{"formula": "Ba3SrSSe3", "sg": "Pmmm", "xc": "PBEsol+SOC", "remark": "doubtful: it includes the strain energy of another functional's geometry", "mixing energy relative to Ba4SSe3 and Sr4SSe3 in the Pmmm structure [meV atom⁻¹]": 8.574}